Simulation summary

formula, space group, theory, result
hexagonal SrLiP, P6₃/mmc, MACE-MPA-0 (machine-learned potential), compression modulus 46 GPa
rhombohedral CaAl₂ZrO₆, R3, r2SCAN, atomic volume 10 A^3/atom